{"compound": "BiSc6Se5", "space_group": "C2/m", "method": "r²SCAN", "minimum scandium–selenium bond distance d_min [angstrom]": 2.65, "minimum bismuth–scandium bond distance d_min [angstrom]": 2.91}
{"compound": "monoclinic CrRh3Ir2", "space_group": "#11", "method": "r²SCAN", "minimum chromium–iridium bond distance d_min [angstrom]": 2.64, "minimum rhodium–iridium bond distance d_min [angstrom]": 2.64, "shortest Rh–Rh distance [angstrom]": 2.67}
{"compound": "rhombohedral CsTl2BiBr6", "space_group": "#146", "method": "r2SCAN+rVV10", "minimum bismuth–bromine bond distance d_min [angstrom]": 2.87, "minimum thallium–bromine bond distance d_min [angstrom]": 3.24, "minimum cesium–bromine bond distance d_min [angstrom]": 3.48}
{"compound": "rhombohedral Fe3NbV2(PO4)6", "space_group": "#146", "method": "r2SCAN+U", "minimum phosphorus–oxygen bond distance d_min [angstrom]": 1.50, "minimum niobium–oxygen bond distance d_min [angstrom]": 1.91, "minimum iron–oxygen bond distance d_min [angstrom]": 1.92, "minimum vanadium–oxygen bond distance d_min [angstrom]": 2.14}
{"compound": "NiRu2Pt8", "space_group": "C2/m", "method": "r²SCAN", "minimum ruthenium–platinum bond distance d_min [angstrom]": 2.67, "shortest Pt–Pt distance [angstrom]": 2.70, "minimum nickel–platinum bond distance d_min [angstrom]": 2.71}
{"compound": "monoclinic PaS2Br2", "space_group": "#12", "method": "r2SCAN+rVV10", "shortest S–S distance [angstrom]": 2.07, "minimum protactinium–sulfur bond distance d_min [angstrom]": 2.77, "minimum protactinium–bromine bond distance d_min [angstrom]": 2.90}
{"compound": "tetragonal Cu3Ag", "space_group": "#123", "method": "r²SCAN", "shortest Cu–Cu distance [angstrom]": 2.48, "minimum copper–silver bond distance d_min [angstrom]": 2.72}
{"compound": "monoclinic AgC12N2H8Cl", "space_group": "#5", "method": "r2SCAN+rVV10", "minimum carbon–hydrogen bond distance d_min [angstrom]": 1.09, "minimum carbon–nitrogen bond distance d_min [angstrom]": 1.32, "shortest C–C distance [angstrom]": 1.36, "minimum silver–nitrogen bond distance d_min [angstrom]": 2.38, "minimum silver–chlorine bond distance d_min [angstrom]": 2.53}
{"compound": "hexagonal EuZnOSe", "space_group": "#186", "method": "r²SCAN", "minimum zinc–oxygen bond distance d_min [angstrom]": 1.90, "minimum europium–oxygen bond distance d_min [angstrom]": 2.39, "minimum zinc–selenium bond distance d_min [angstrom]": 2.48}
{"compound": "YScIr2", "space_group": "P4/mmm", "method": "r²SCAN", "minimum scandium–iridium bond distance d_min [angstrom]": 2.79, "minimum yttrium–iridium bond distance d_min [angstrom]": 2.96}
{"compound": "monoclinic Pb2Sn3Se6", "space_group": "#12", "method": "r2SCAN+rVV10", "minimum tin–selenium bond distance d_min [angstrom]": 2.75, "minimum lead–selenium bond distance d_min [angstrom]": 2.91}
{"compound": "CePdZn", "space_group": "P-62m", "method": "r²SCAN", "minimum palladium–zinc bond distance d_min [angstrom]": 2.65, "minimum cerium–palladium bond distance d_min [angstrom]": 2.99}